DFT results

SrAu2Zn2 [I4/mmm, tetragonal] was studied in r2SCAN, where its formation energy equals -0.6 eV atom⁻¹.

NbMo2Pt [Ama2, orthorhombic] was studied in LDA (remark: doubtful: it includes the strain energy of another functional's geometry), where its formation energy equals -0.2 eV atom⁻¹.

Fe3GaAl2 [P4/mmm, tetragonal] was studied in PBEsol, where its formation energy equals -0.3 eV atom⁻¹.

In2SnSe3 [P2_1/m, monoclinic] was studied in HSE06, where its formation energy equals -0.4 eV atom⁻¹.

Mg5S4Se [I4/mmm, tetragonal] was studied in rSCAN (remark: doubtful: it includes the strain energy of another functional's geometry), where its formation energy equals -1.6 eV atom⁻¹.

Ag2CdSiSSe3 [Cm, monoclinic] was studied in LDA (remark: doubtful: it includes the strain energy of another functional's geometry), where its formation energy equals -0.3 eV atom⁻¹.

Within LDA, CsLiBr2 [Immm, orthorhombic] is found to have a formation energy of -1.9 eV atom⁻¹.

Au3Ge [P6_3/mmc, hexagonal] was studied in PET-MAD-S 1.6 (machine-learned potential), where its formation energy equals 0.2 eV atom⁻¹.

Within PET-OMat-S (machine-learned potential), Ta2Ti3NbW8Cr2 [Pm] is found to have a formation energy of 0.0 eV atom⁻¹.

Rb2Cd2OSeS [P-1, triclinic] was studied in PBEsol, where its formation energy equals -1.0 eV atom⁻¹.

Within r2SCAN, Mn3Pt4Ni4 [Immm, orthorhombic] is found to have a formation energy of -0.3 eV atom⁻¹.

TaW2Mo4 [I4mm] was studied in PET-MAD-S 1.6 (machine-learned potential), where its formation energy equals -0.1 eV atom⁻¹.

Within SCAN, NaLiMnBr2Cl2 [Pm, monoclinic] (remark: doubtful: it includes the strain energy of another functional's geometry) is found to have a formation energy of -1.8 eV atom⁻¹.

MgZr2In [I4/mmm, tetragonal] was studied in HSE06 (remark: doubtful: it includes the strain energy of another functional's geometry), where its formation energy equals -0.2 eV atom⁻¹.

Ce3Rh2 [R-3, rhombohedral] was studied in r2SCAN (remark: doubtful: it includes the strain energy of another functional's geometry), where its formation energy equals -0.6 eV atom⁻¹.

BaZn2Si2 [I4/mmm, tetragonal] was studied in r²SCAN+SOC, where its formation energy equals -0.4 eV atom⁻¹.

Within PBEsol, PdAl2 [Fm-3m] is found to have a formation energy of -0.6 eV atom⁻¹.

Cu4Zn2Ge2SeS3Te4 [Cm, monoclinic] was studied in PET-OMat-S (machine-learned potential), where its formation energy equals -0.3 eV atom⁻¹.

Within r2SCAN, MgSn2 [C2/m] (remark: doubtful: it includes the strain energy of another functional's geometry) is found to have a formation energy of 0.0 eV atom⁻¹.

Within SOGGA, Pb2Sn6Se5S3 [Cm] (remark: doubtful: it includes the strain energy of another functional's geometry) is found to have a formation energy of -0.5 eV atom⁻¹.

Within HSE06, Ti2NbCo3 [Imma] (remark: doubtful: it includes the strain energy of another functional's geometry) is found to have a formation energy of -0.1 eV atom⁻¹.

AgTl2CrCl6 [C2/m] was studied in PBEsol, where its formation energy equals -1.0 eV atom⁻¹.

Within SevenNet-0 (machine-learned potential), silver aluminum telluride [Pmn2_1, orthorhombic] is found to have a formation energy of -0.3 eV atom⁻¹.

Within r2SCAN, HfTiCrIr [I4/mmm, tetragonal] (remark: doubtful) is found to have a formation energy of -0.5 eV atom⁻¹.

V2MoSi2 [P4/mbm, tetragonal] was studied in PBEsol, where its formation energy equals -0.5 eV atom⁻¹.

Within r2SCAN, Fe4Al3 [I4/mmm, tetragonal] is found to have a formation energy of -0.2 eV atom⁻¹.

Within PBEsol, Fr3KBr3Cl [Amm2, orthorhombic] is found to have a formation energy of -1.8 eV atom⁻¹.

Within r2SCAN, Fr2TlRhF6 [Fm-3m] is found to have a formation energy of -2.4 eV atom⁻¹.

Within BEEF-vdW, HfTaGe [Pnma] is found to have a formation energy of -0.5 eV atom⁻¹.

Within AM05, YLuS3 [Cmcm] (remark: doubtful: it includes the strain energy of another functional's geometry) is found to have a formation energy of -2.1 eV atom⁻¹.

Within HSE06, CsCuO [I4/mmm, tetragonal] is found to have a formation energy of -1.0 eV atom⁻¹.

Within PET-OMat-S (machine-learned potential), Sn4Ge4SeSTe6 [Pm, monoclinic] is found to have a formation energy of -0.2 eV atom⁻¹.